Simulation summary

* Co<sub>5</sub>TaSc<sub>2</sub>B<sub>2</sub> (P4/mbm): r²SCAN volume 11.7 Å³/atom
* Ni<sub>3</sub>Sc<sub>7</sub> (P6<sub>3</sub>mc): r²SCAN volume 19.9 Å³/atom
* Sn<sub>2</sub>Cd<sub>2</sub>SbP<sub>3</sub> (C2): r2SCAN+rVV10 volume 27.3 Å³/atom
* Sc<sub>4</sub>Cs<sub>4</sub>SbP<sub>7</sub>S<sub>28</sub> (P1): HSEsol volume 26.6 Å³/atom